DFT results

Q: What does r2SCAN-D4/SMD//B3LYP-D4 with no outer waters give for the substitution of NH3 for H2O in aqueous [Ba(H2O)9]²⁺ to form [Ba(NH3)(H2O)8]²⁺ (remark: the same calculation in ωB97M-V/SMD missed its lab check; the method's mean absolute error on like measurements is 8.8 log units)?
A: The log10 of the association constant at 25 °C is -1.2.

Task: estimate the HSE06 ΔSCF on r2SCAN+rVV10 geometries result for a surface Si atom (bonded to 3 Si, and to Al of the adsorbate; 0.2 Å below the adsorbate-free surface's top heavy atom; one of 2 alike) beside reacted AlMe2Cl (split into CH3AlCl (on Si) and CH3 (on Si)) on bare Si(100), with buckled dimers (p(2×2)) (coverage 0.85 per nm²) (remark: its lab check passed, but had no case like this; other products may be lower).
Answer: Si 2p3/2 BE (vs. E_vac of the adsorbate-free surface, one-point calibration to experiment) 103.74 eV and binding energy offset of the silicon 2p3/2 photoemission peak from the substrate's own peak -0.56 eV

Q: What does a mean-field microkinetic model on rev-vdW-DF2 (worse than guessing on published processes) give for thermal ALD of CoAl on Al/Co-terminated CoAl(110) from Co(iPr-amd)2, then Al(N(CH3)2)3, then H2 (doses: 10 Pa for 2 s then 100 Pa for 10 s then 100 Pa for 10 s, with 5 s purges, iPr-amd: N,N'-diisopropylacetamidinate) (remark: this model missed its lab check; the precursor already loosens a ligand as it lands; the model has no sink for the precursor's carbon, so any that stays limits growth; by-products leave only because the model's crowding weakens their binding; self-limited growth, off the film's composition, with solid AlN favoured)?
A: The net per-cycle Al growth at 300 °C is 5.9 atoms/nm² and the net per-cycle Co growth at 300 °C is 0.17 atoms/nm².

Q: What does DD-r2SCAN give for interstitial N in monoclinic ZrO2 (P21/c) (in its lowest form at each charge) (remark: not checked against measurements)?
A: The minimum eigenvalue of the elastic dipole tensor P(q = +1), electron chemical potential at the VBM (positive for a defect that expands the host) is -1.8 eV, the middle eigenvalue of the elastic dipole tensor, charge state +1, E_F at the valence band maximum (positive for lattice expansion) is 5.4 eV and the most positive principal value of the elastic dipole tensor for charge state +1, Fermi level pinned at the VBM (positive for an expansive defect) is 9.6 eV.

Task: estimate the ωB97X-D3(BJ) result for gaseous Mn(OH)(CO)3⁻ (doublet, anion of: tricarbonyl(hydroxo)manganese).
Answer: max. bond angle C-Mn-O 139 deg

Q: What does r2SCAN+rVV10 give for Nb-site W at the (11-20) 180° domain boundary in R3c LiNbO3 (Y-type wall, q = +1, defect at (0.5, 0.5, 0.5) in the rhombohedral cell of the paraelectric parent, 82 Å² of wall per defect) (remark: not checked against measurements)?
A: The barrier to domain-wall motion in the defect-free reference, same wall area is 0.212 eV.

Task: estimate the rev-vdW-DF2//r2SCAN+rVV10 result for the reaction Hf(MeCp)2Me(OMe) → Hf(MeCp)2(OMe)* + Me* (Hf(MeCp)2Me(OMe) = methoxo(methyl)bis(methylcyclopentadienyl)hafnium) at a full inhibitor layer of butanal (bound by butanal → C4H7O* + ½ H2; 3.8 per nm²) on bare Ru(0001) (1.57 nm² cell) (remark: not checked against measurements; a product has no bond to the surface, and might desorb).
Answer: reaction energy from the separated reactants to the adsorbed products 0.18 eV

Task: estimate the r²SCAN result for the As_Si defect in beta-silicon nitride (energetically preferred configuration in each charge state) (remark: not checked against measurements).
Answer: trap level E_t − E_v (-/3-) 4.24 eV, ∂(ε(-1/-3) − E_VBM)/∂P 14 meV/GPa and ∂(E_CBM − ε(-1/-3))/∂P 1 meV/GPa

Task: estimate the r2SCAN+rVV10 result for Pca21-phase ZrO2 containing Ge on 12.5% of the cation sites, the dopants grouped on adjacent sites (Zr28Ge4O64 cell at zero stress, coherent polarization reversal in which polar layers become spacers and vice versa).
Answer: transition-state volume per cation 33.49 Å3 and computed energy band gap (at the transition state) 4.3 eV

Q: What does PBEsol ΔSCF on HSE06 geometries give for a Si atom (bonded to 1 O at 1.64 Å and 3 C at 1.88 to 1.89 Å; 2.2 Å from the defect's centre; 0.3 Å into the 4H-SiC from the interface at the C face (000-1) of 4H-SiC) at interstitial C (charge 0; 2.4 Å into the 4H-SiC from the interface at the C face (000-1) of 4H-SiC) in a stack of SiO2 on the polar planes of SiC (4H polytype) (remark: atoms' shifts narrowly missed their lab check; one small model of the interface; the frozen core made Si's shifts 12% too large in test molecules)?
A: The defect-induced shift in the Si 2p binding energy of the same atom is 0.71 eV, the initial-state term of ΔE_B(Si 2p) relative to the same atom in the defect-free model is 0.58 eV and the Si 2p ΔBE, final-state part (with defect minus without, same atom) is 0.13 eV.

Task: estimate the transition-state theory on rev-vdW-DF2//r2SCAN+rVV10 result for the etch step (*Ge)2GeF2 + HF(g) + NH3(g) → (*Ge)GeF3 + *GeH + NH3(g) (HF breaking the Ge-Ge back bond, with NH3 as the proton's relay; once the site has reacted with 1 HF) on H/Ge(111) at a coverage of one H on every top-layer Ge atom (periodic slab with a lateral area of 1.25 nm²) (remark: r2SCAN+rVV10 missed its lab check on barriers).
Answer: log10(k/s⁻¹) for barrier crossing from the adsorbed state at 25 °C -11.6, log10(k/s⁻¹) for barrier crossing from the adsorbed state at 250 °C -1.6 and log10(k/s⁻¹) for barrier crossing from the adsorbed state at 600 °C 3.8

Q: What does transition-state theory on HSE06-D3(BJ)//r2SCAN+rVV10 give for the reaction O-H* + Ru(dmpd)2 → O-Ru(dmpd)* + Hdmpd (Ru(dmpd)2 = bis(2,4-dimethylpentadienyl)ruthenium) at a full inhibitor layer of (dimethylamino)trimethylsilane (bound by SiMe3(NMe2) + H* → SiC3H9* + C2H7N; 2.8 per nm²) on amorphous SiO2 with 4.1 OH per nm² (1.45 nm² cell, gas at 10 Pa) (remark: not checked against measurements; from a constrained structure, not a true saddle; one patch of a glass that a learned potential made; the final products' energy is unknown; the slab has a lower form; with estimated vibrations)?
A: The log10 of the net turnover frequency in s⁻¹ at 150 °C, neglecting competing reactions is -36.2, the log10 of the net turnover frequency in s⁻¹ at 250 °C, neglecting competing reactions is -29.6 and the log10 of the net turnover frequency in s⁻¹ at 350 °C, neglecting competing reactions is -25.1.

Task: estimate the TASK on r2SCAN+rVV10 geometries result for a shorted metal-ferroelectric-metal structure of Pca2_1 HfO2(001) with B-terminated TiB2(0001) as top and bottom electrodes (monodomain ferroelectric 8 cation layers thick, AlB2-phase TiB2 strained to be commensurate with it, sharp interfaces, zero of polarization at cubic fluorite) (remark: not checked against measurements).
Answer: out-of-plane internal field E_int in the film (positive if parallel to the polarization) 3.4 MV/cm

Task: estimate the r2SCAN+rVV10 result for a C atom (bonded to H and 2 N, and to 2 W of the surface) of intact adsorbed 1,2,4-triazole on clean W(110) surface (0.88 nm⁻² coverage).
Answer: bonded C–H distance 1.10 Å, smallest bond length d(C–N) 1.43 Å, longest C–N bond length 1.50 Å, min. C-W bond length (to surface) 2.38 Å, longest C–W(surf) bond length 2.43 Å and height z (z = 0 at the top heavy atom of the adsorbate-free surface) 1.9 Å

Q: What does r²SCAN give for an O atom (bonded to 1 Ga and 3 Zn; 3.41 Å from the defect) at an O vacancy (charge 0; the missing O was bonded to 2 Ga and 1 Zn; nearest metals Ga at 1.4 Å, Ga at 1.6 Å, Zn at 2.2 Å, Ga at 3.3 Å and In at 3.3 Å) in InGaZnO4 in a low-density amorphous state at 5.24 g/cm³ (remark: such values missed their lab check; a learned potential made the glass)?
A: The NQCC C_Q for ¹⁷O is 2.26 MHz and the EFG asymmetry parameter η is 0.50.

Q: What does r²SCAN give for Ca-substituted Pbca HfO2 (antipolar orthorhombic), Ca/(all cations) = 3.12%, compensating O vacancy site fraction = 1.56% (lattice-matched to the polar phase's (001) plane under -3% biaxial strain, own minimum-energy orientation, cation disorder from a single Hf31CaO63 SQS) (remark: not checked against measurements)?
A: The short lattice constant of the pseudocubic cell is 4.883 Å, the intermediate pseudocubic lattice parameter is 5.093 Å and the longest pseudocubic lattice constant is 5.285 Å.

Task: estimate the r2SCAN+rVV10 result for wurtzite-structure GaN with 8.33% of its cation sites occupied by B (zero external stress, random alloy modelled by one Ga44B4N48 SQS) (remark: not checked against measurements).
Answer: electromechanical coupling factor kt² 0.9 %

Q: What does transition-state theory on PBE0-D3(BJ) give for the gas-phase reaction SbH2(iPr) → SbH + C3H8 (remark: not checked against measurements; the products need a change of spin)?
A: The log10 k_uni (s⁻¹) in the high-pressure limit at 200 °C is -5.3, the log10 k_uni (s⁻¹) in the high-pressure limit at 300 °C is -2.0 and the log10 k_uni (s⁻¹) in the high-pressure limit at 400 °C is 0.3.

Task: estimate the ωB97X-D3(BJ) result for gaseous Si(OH)(OEt) (name: ethoxo(hydroxo)silicon).
Answer: Hirshfeld charge of the silicon atom 0.28 e, sum of Hirshfeld atomic charges over the OH ligand -0.14 e and q_Hirshfeld(OEt) -0.14 e

Task: estimate the HISS result for the F dopant at the O site of amorphous In-Ga-O with cation ratio In:Ga = 3:1 (O site originally coordinated by Ga (1.97 Å) and three In (2.12, 2.19 and 2.32 Å)) (remark: a learned potential made the glass; not checked against measurements; one site in one model).
Answer: trap depth E_c − E_t (+/-) -0.98 eV

Task: estimate the PBEsol on rescaled r2SCAN geometries result for a freestanding 4.93-nm-thick (0001)-oriented thin film of molybdenum phosphide (P-6m2, #187) (31-atomic-layer slab, Mo termination on both surfaces, 300 K, current ∥ [1-100]) (remark: not checked against measurements).
Answer: ballistic electrical conductance per unit transverse length 38.7 G₀/nm, ballistic conductance per unit area 0.612 ×10¹⁵ S/m², ballistic conductance per area normalized to the bulk value 0.987 and σ/σ_bulk in the constant relaxation time approximation with τ = τ_bulk 0.778

Q: What does ωB97M-V/SMD//B3LYP-D4 give for the third transition state in the aqueous cleavage of the Ge-H bond of Ge(SiH3)2(OH)-H (a cluster model of SiGe) by OH⁻ (3 further explicit waters, etchant at 1 mol/L, associative path; at this point: H transfer)?
A: The central Ge atomic charge (IAO) is 0.82 e and the IAO charge on the leaving H is -0.49 e.

Q: What does PBEsol on r2SCAN geometries give for O on N's site (in the electrode's outer plane; nearest its centre are O at 0.0 Å, Ta at 2.1 Å and Ta at 2.2 Å) in a stack of TaN(001)/monoclinic HfO2(001)/TaN(001) (remark: atoms' shifts narrowly missed their lab check; one small model of the interface; the stack has a lower, rebuilt form)?
A: The defect-induced initial-state Ta 4f CLS of a single atom at 2.1 Å from the centre of the defect is 0.29 eV, the defect-induced initial-state Ta 4f CLS of a single atom at 2.2 Å from the centre of the defect is 0.08 eV, the defect-induced initial-state Ta 4f CLS of a single atom at 2.3 Å from the centre of the defect is 0.13 eV, the defect-induced initial-state Ta 4f CLS of a single atom at 2.4 Å from the centre of the defect is 0.03 eV, the defect-induced initial-state Ta 4f CLS of a single atom at 2.5 Å from the centre of the defect is -0.06 eV and the defect-induced initial-state O 1s CLS of a single atom at 2.8 Å from the centre of the defect is 0.07 eV.

Task: estimate the r2SCAN with spin–orbit coupling result for strontium zinc antimonide (SrZnSb2) (Pnma, #62) (r2SCAN-optimized geometry with lattice parameters b < c < a) (remark: without dispersion, so weakly bound layers or chains may lie too far apart; its Fermi surface is small, so slight doping could change this greatly).
Answer: ρλ along the a axis at constant λ 444 ×10⁻¹⁶ Ω m², resistivity–mean free path product for transport along b, constant-λ approximation 464 ×10⁻¹⁶ Ω m², (ρ₀λ)_c, constant mean free path 517 ×10⁻¹⁶ Ω m² and resistivity-mean free path product ρλ in the constant-λ approximation (from the orientationally averaged conductivity) 473 ×10⁻¹⁶ Ω m²

Task: estimate the r2SCAN+rVV10 result for the reaction PH2* → PH* + H* (decomposition of an adsorbed fragment; the group's H moves to a surface Si atom that is two bonds from its site, and its P atom bonds to a surface Ge atom that is two bonds from its site) at the two atoms of one dimer (Si-PH2 and Si-H) on otherwise clean Si(001)-2×1 with one Ge atom occupying the closest equivalent top site that is not bonded to the site (2.36 nm² slab cell) (remark: a bare dimer is flat rather than buckled in some state; its electronic state is in doubt).
Answer: change in zero-point energy on reaction 0.00 eV

Q: What does ωB97M-V/SMD//B3LYP-D4 give for the reaction in water of the HF2⁻ anion with the silicon nitride model compound Si(NH2)(OH)2-N(SiH3)2 to break the Si–N bond (microsolvated by 3 extra waters, 1 mol/L etchant, associative route) (remark: this method missed its lab check; probably overstates the barrier, as another protonated group would leave first; ωB97M-V's Si-N barriers are far below those from measured etch rates)?
A: The ΔG‡ at 25 °C (maximum rise in G from the reactants or any prior minimum) is 61.9 kJ/mol and the log10(k_Eyring/s⁻¹) per bond at 25 °C with 1 mol/L etchant is 2.0.

Q: What does r2SCAN + T-matrix and Boltzmann transport give for B on Al's site in AlSb (F-43m) (neutral) (remark: this method missed its lab check)?
A: The defect concentration n_d that lowers κ_L by 10% at room temperature is 7.5e+18 per cm³ and the defect concentration n_d that lowers κ_L by 50% at room temperature is 1.5e+20 per cm³.

Q: What does r²SCAN give for an Bi atom inserted into amorphous Ta2N (largest interstitial voids as initial sites, relaxed, arithmetic mean over sites) (remark: not checked against measurements; a learned potential made the glass; the glass settled further at some sites)?
A: The solution energy with bulk bismuth as the reference state is 1.09 eV.

Task: estimate the rev-vdW-DF2 result for CH3CH(O)CH2NCH on δ-Ni2Si(100), Ni-terminated, in the b < a < c axis setting.
Answer: minimum adsorbate–surface C–Ni distance 1.87 Å, minimum adsorbate–surface N–Ni distance 1.93 Å, minimum adsorbate–surface O–Si distance 1.72 Å, minimum adsorbate–surface O–Ni distance 2.12 Å, longest C–N bond in the adsorbed species 1.47 Å and d_max(C-C) within the adsorbate 1.54 Å

Task: estimate the a collision-limit estimate on ωB97M-V//PBE0-D3(BJ) with Lindemann falloff result for the gas-phase reaction Al(CH3CH(CH2)CH3)I2 → Al(CH3CH(CH2)CH3)I + I (remark: not checked against measurements).
Answer: upper-limit log10 k (k in s⁻¹) at 300 °C with 100 Pa of N2 as bath gas -14.0

Task: estimate the r2SCAN+rVV10//rev-vdW-DF2 result for Cl adatom on Si-terminated tetragonal WSi2(112) (remark: the same calculation in rev-vdW-DF2 missed its lab check).
Answer: adsorbate binding energy (negative = attractive) -3.93 eV and formation energy with HCl(g) and H2(g) as reference states -1.66 eV

Q: What does r²SCAN give for an O atom (bonded to 3 In and 1 Ga at 2.05 to 2.42 Å) in amorphous In-Ga-Zn oxide (In:Ga:Zn = 4:1:1) (defect-free, quenched sample 3) (remark: such values missed their lab check; a learned potential made the glass)?
A: The NQCC C_Q for ¹⁷O is -2.66 MHz and the EFG asymmetry parameter η is 0.36.